First-principles data

## cubic PdGa2 (space group Fm-3m)
the relaxation of a second structure type (r2SCAN) results
change in DFT band gap on going to the rutile structure: 0.00 eV
volumetric change ΔV/V on conversion to the rutile-type polymorph: 16.5 %

## antifluorite Li2Te
the relaxation of a second structure type (r2SCAN) results
change in DFT band gap on going to the rutile structure: -0.36 eV
volumetric change ΔV/V on conversion to the rutile-type polymorph: 18.3 %

## antifluorite K2O
the relaxation of a second structure type (r2SCAN) results
change in DFT band gap on going to the rutile structure: -1.27 eV
volumetric change ΔV/V on conversion to the rutile-type polymorph: 19.4 %

## Rh2As (space group Fm-3m)
the relaxation of a second structure type (r2SCAN) results
change in DFT band gap on going to the rutile structure: 0.00 eV
volumetric change ΔV/V on conversion to the rutile-type polymorph: 14.3 %